{"compound": "Gd in place of Hf at the 180° domain wall on (010) in polar orthorhombic (Pca21) HfO2", "system": "with the tetragonal pattern reversed and the polar layers in register, which is locally Pbca, charge -1, defect at (0, 0, 0) of the non-polar parent's cell, one defect per 53 Å² of wall, wall moving with oxygen crossing the cation plane", "method": "HSE06 on r2SCAN+rVV10 geometries", "remark": "not checked against measurements; uncorrected for its images' field, which can attract the wall", "migration barrier for the domain-wall step through the defect, easier direction [eV]": 1.017, "E_a for the wall step through the defect, harder direction [eV]": 1.055, "overall DW propagation barrier across the defect site (easier direction) [eV]": 1.017, "highest overall energy barrier for domain-wall motion past the defect in the harder direction [eV]": 1.060}
{"compound": "polar orthorhombic Pca2₁ Hf0.5Zr0.5O2 with an O vacancy at the 180° domain wall on (010)", "system": "with the tetragonal pattern kept and the polar layers in register, cations ordered in planes that alternate along c, at +1% biaxial strain across the polar axis, charge 0, defect at (0.25, 0.75, 0.25) of the non-polar parent's cell, 3-fold O site, one defect per 53 Å² of wall, wall moving with oxygen staying in its cation tetrahedron", "method": "HSE06 on r2SCAN+rVV10 geometries", "remark": "not checked against measurements", "migration barrier for the domain-wall step through the defect, easier direction [eV]": 0.058, "E_a for the wall step through the defect, harder direction [eV]": 0.082, "overall DW propagation barrier across the defect site (easier direction) [eV]": 0.300, "highest overall energy barrier for domain-wall motion past the defect in the harder direction [eV]": 0.302, "domain-wall motion barrier without the defect, for the same wall area [eV]": 0.206}
{"compound": "protonic defect (H⁺ bound to O) at the 180° domain wall parallel to (21-30) in wurtzite ZnO", "system": "IDB* wall with one kink per 2.5 unit cells, moving by kink propagation, q = +1, wall area per defect 89 Å²", "method": "r2SCAN on r2SCAN+rVV10 geometries", "remark": "not checked against measurements; the defect partly reverses its neighbours; uncorrected for its images' field, which can attract the wall", "migration barrier for the domain-wall step through the defect, easier direction [eV]": 0.594, "E_a for the wall step through the defect, harder direction [eV]": 0.596, "overall DW propagation barrier across the defect site (easier direction) [eV]": 0.863, "highest overall energy barrier for domain-wall motion past the defect in the harder direction [eV]": 0.909}
{"compound": "W substituting for Ti at the 180° domain wall on (100) in tetragonal BaTiO3", "system": "under SrTiO3 epitaxial constraint on a and b, charge state +2, defect at (0.5, 0.5, 0.5) in paraelectric-cell coordinates, wall area per defect 65 Å², wall advancing as a flat plane", "method": "LDA on r2SCAN+rVV10 geometries", "remark": "not checked against measurements; uncorrected for its images' field, which can attract the wall; may not be converged with the cell's length", "migration barrier for the domain-wall step through the defect, easier direction [eV]": 0.289, "E_a for the wall step through the defect, harder direction [eV]": 0.290, "overall DW propagation barrier across the defect site (easier direction) [eV]": 0.353, "highest overall energy barrier for domain-wall motion past the defect in the harder direction [eV]": 0.353}
{"compound": "Li-site Zn at the (11-20) 180° domain boundary in R3c LiNbO3", "system": "Y wall, q = +1, defect at rhombohedral fractional coordinates (0.25, 0.25, 0.25) of the non-polar parent, wall area per defect 82 Å²", "method": "HSE06 on r2SCAN+rVV10 geometries", "remark": "not checked against measurements; uncorrected for its images' field, which can attract the wall", "migration barrier for the domain-wall step through the defect, easier direction [eV]": 0.218, "E_a for the wall step through the defect, harder direction [eV]": 0.242, "overall DW propagation barrier across the defect site (easier direction) [eV]": 0.273, "highest overall energy barrier for domain-wall motion past the defect in the harder direction [eV]": 0.274}
{"compound": "vacant O site at the (100)-oriented 180° domain wall in tetragonal-phase PbTiO3", "system": "under SrTiO3 epitaxial constraint on a and b, charge state +2, defect at (0.5, 0, 0.5) in paraelectric-cell coordinates, wall area per defect 65 Å², wall advancing as a flat plane", "method": "HSE06 on r2SCAN+rVV10 geometries", "remark": "not checked against measurements; uncorrected for its images' field, which can attract the wall; may not be converged with the cell's length", "migration barrier for the domain-wall step through the defect, easier direction [eV]": 0.547, "E_a for the wall step through the defect, harder direction [eV]": 0.548, "overall DW propagation barrier across the defect site (easier direction) [eV]": 0.639, "highest overall energy barrier for domain-wall motion past the defect in the harder direction [eV]": 0.642}
{"compound": "fluorine substituted on the oxygen site at the 180° domain wall on (010) in ferroelectric Pca2_1 Hf0.5Zr0.5O2", "system": "wall: tetragonal pattern retained and polar layers in register, cation order: alternating planes along c, charge: +1, defect position: (0.25, 0.75, 0.25) in nonpolar parent cell, site: O (CN 3), wall area per defect: 53 Å², wall motion: O stays in its cation tetrahedron", "method": "r2SCAN on r2SCAN+rVV10 geometries", "remark": "not checked against measurements; uncorrected for its images' field, which can attract the wall", "migration barrier for the domain-wall step through the defect, easier direction [eV]": 0.200, "E_a for the wall step through the defect, harder direction [eV]": 0.221, "overall DW propagation barrier across the defect site (easier direction) [eV]": 0.218, "highest overall energy barrier for domain-wall motion past the defect in the harder direction [eV]": 0.224}
{"compound": "Nb replacing Ga at the 180° (21-30) DW in wurtzite-phase GaN", "system": "IDB* wall with one kink per 2.5 unit cells, moving by kink propagation, q = +2, wall area per defect 87 Å²", "method": "HSE06 on r2SCAN+rVV10 geometries", "remark": "not checked against measurements; uncorrected for its images' field, which can attract the wall", "migration barrier for the domain-wall step through the defect, easier direction [eV]": 0.708, "E_a for the wall step through the defect, harder direction [eV]": 0.711, "overall DW propagation barrier across the defect site (easier direction) [eV]": 1.336, "highest overall energy barrier for domain-wall motion past the defect in the harder direction [eV]": 1.336}
{"compound": "germanium substituted on the zirconium site at the 180° domain wall on (010) in ferroelectric Pca2_1 ZrO2", "system": "no sign change of the tetragonal X_2⁻ mode, polar layers in register, net charge 0, defect at fractional position (0, 0, 0) of the nonpolar parent, wall area 54 Å² per defect, wall migration by the shift-inside path (O stays in its cation tetrahedron)", "method": "r2SCAN on r2SCAN+rVV10 geometries", "remark": "not checked against measurements; the wall slides freely from some places", "migration barrier for the domain-wall step through the defect, easier direction [eV]": 0.004, "E_a for the wall step through the defect, harder direction [eV]": 0.260, "overall DW propagation barrier across the defect site (easier direction) [eV]": 0.724, "highest overall energy barrier for domain-wall motion past the defect in the harder direction [eV]": 0.724}
{"compound": "Y replacing Al at the 180° (10-10) DW in wurtzite-phase AlN", "system": "zigzag inversion domain boundary (IDB*), charge state q = 0, one defect per 185 Å² of wall, planar wall motion", "method": "HSE06 on r2SCAN+rVV10 geometries", "remark": "not checked against measurements", "migration barrier for the domain-wall step through the defect, easier direction [eV]": 5.866, "E_a for the wall step through the defect, harder direction [eV]": 6.047, "overall DW propagation barrier across the defect site (easier direction) [eV]": 6.043, "highest overall energy barrier for domain-wall motion past the defect in the harder direction [eV]": 6.047, "domain-wall motion barrier without the defect, for the same wall area [eV]": 5.947}
{"compound": "polar orthorhombic Pca2₁ HfO2 with an O vacancy at the 180° domain wall on (010)", "system": "with the tetragonal pattern reversed and the polar layers in register, which is locally Pbca, at +1% biaxial strain across the polar axis, charge 0, defect at (0.25, 0.25, 0.25) of the non-polar parent's cell, 4-fold O site, one defect per 53 Å² of wall, wall moving with oxygen crossing the cation plane", "method": "r2SCAN on r2SCAN+rVV10 geometries", "remark": "not checked against measurements", "migration barrier for the domain-wall step through the defect, easier direction [eV]": 0.937, "E_a for the wall step through the defect, harder direction [eV]": 0.939, "overall DW propagation barrier across the defect site (easier direction) [eV]": 0.937, "highest overall energy barrier for domain-wall motion past the defect in the harder direction [eV]": 0.941, "domain-wall motion barrier without the defect, for the same wall area [eV]": 0.898}
{"compound": "Yb replacing Al at the 180° (21-30) DW in wurtzite-phase AlN", "system": "IDB* wall with one kink per 2.5 unit cells, moving by kink propagation, q = 0, wall area per defect 82 Å²", "method": "r2SCAN on r2SCAN+rVV10 geometries", "remark": "not checked against measurements", "migration barrier for the domain-wall step through the defect, easier direction [eV]": 0.823, "E_a for the wall step through the defect, harder direction [eV]": 0.849, "overall DW propagation barrier across the defect site (easier direction) [eV]": 1.148, "highest overall energy barrier for domain-wall motion past the defect in the harder direction [eV]": 1.164, "domain-wall motion barrier without the defect, for the same wall area [eV]": 1.027}
{"compound": "lanthanum substituted on the hafnium site at the 180° domain wall on (010) in ferroelectric Pca2_1 HfO2", "system": "with the tetragonal pattern kept and the polar layers in register, at -1% biaxial strain across the polar axis, charge -1, defect at (0, 0, 0) of the non-polar parent's cell, one defect per 53 Å² of wall, wall moving with oxygen staying in its cation tetrahedron", "method": "PBEsol on r2SCAN+rVV10 geometries", "remark": "not checked against measurements; the wall slides freely from some places; uncorrected for its images' field, which can attract the wall", "migration barrier for the domain-wall step through the defect, easier direction [eV]": 0.007, "E_a for the wall step through the defect, harder direction [eV]": 0.526, "overall DW propagation barrier across the defect site (easier direction) [eV]": 0.457, "highest overall energy barrier for domain-wall motion past the defect in the harder direction [eV]": 0.722}
{"compound": "aluminum substituted on the hafnium site at the 180° domain wall on (010) in ferroelectric Pca2_1 HfO2", "system": "with the tetragonal pattern reversed and the polar layers in register, which is locally Pbca, charge -1, defect at (0, 0, 0) of the non-polar parent's cell, one defect per 53 Å² of wall, wall moving with oxygen staying in its cation tetrahedron", "method": "r2SCAN+rVV10", "remark": "not checked against measurements; uncorrected for its images' field, which can attract the wall", "migration barrier for the domain-wall step through the defect, easier direction [eV]": 1.799, "E_a for the wall step through the defect, harder direction [eV]": 2.035, "overall DW propagation barrier across the defect site (easier direction) [eV]": 2.135, "highest overall energy barrier for domain-wall motion past the defect in the harder direction [eV]": 2.135}
{"compound": "Bi substituting for Ba at the 180° domain wall on (100) in tetragonal BaTiO3", "system": "under SrTiO3 epitaxial constraint on a and b, charge state +1, defect at (0, 0, 0) in paraelectric-cell coordinates, wall area per defect 65 Å², wall advancing as a flat plane", "method": "r2SCAN+rVV10", "remark": "not checked against measurements; the defect partly reverses its neighbours; uncorrected for its images' field, which can attract the wall", "migration barrier for the domain-wall step through the defect, easier direction [eV]": 0.143, "E_a for the wall step through the defect, harder direction [eV]": 0.521, "overall DW propagation barrier across the defect site (easier direction) [eV]": 0.523, "highest overall energy barrier for domain-wall motion past the defect in the harder direction [eV]": 0.523}
{"compound": "Sr substituting for Hf paired with an O vacancy at the 180° domain wall on (010) in polar orthorhombic (Pca2₁) HfO2", "system": "wall without tetragonal-mode reversal or polar-layer shift, moving with O kept inside its metal tetrahedron, one q = 0 complex per 53 Å² of wall, located at (0, 0, 0) and (0.25, -0.25, 0.25) in the non-polar parent cell, 3-fold O site", "method": "HSE06 on r2SCAN+rVV10 geometries", "remark": "not checked against measurements; the defect partly reverses its neighbours; the defect changes its form as the wall passes; a layer can be half reversed, so the wall's places are only nominal; an upper bound", "migration barrier for the domain-wall step through the defect, easier direction [eV]": 0.025, "E_a for the wall step through the defect, harder direction [eV]": 1.741, "overall DW propagation barrier across the defect site (easier direction) [eV]": 0.890, "highest overall energy barrier for domain-wall motion past the defect in the harder direction [eV]": 1.879}